Task: estimate the one-shot HSE06 on r2SCAN+rVV10 orbitals and geometries result for an unsupported 2-cation-layer slab model of the rutile (P42/mnm) SnO2 (101) surface (bare surfaces) (remark: not checked against measurements; the k-mesh can miss a band edge).
Answer: mean IE of the two faces 8.49 eV, electron affinity E_vac − EC (avg. of both sides) 6.02 eV and calculated Eg (counting any surface states) 2.47 eV